First-principles data

Formula  System  Theory  Remark  Bader partial charge on the reacting Ru atom in the transition-state structure [e]  Bader partial charge on the reacting C atom in the transition-state structure [e]  Bader partial charge on the reacting H atom in the transition-state structure [e]
bare Ru(0001) slab  reaction Ru(dmbd)(CO)3 → C9H9O3Ru* + H* (by C-H scission; Ru(dmbd)(CO)3 = tricarbonyl(2,3-dimethylbutadiene)ruthenium) at a full inhibitor layer of ethanol (bound by EtOH → C2H5O* + ½ H2; 5.7 per nm²), less one molecule per cell,, surface cell area 1.57 nm²  r2SCAN+rVV10  an unconfirmed saddle; the inhibitors move aside, over an unknown barrier  0.10  -0.30  -0.03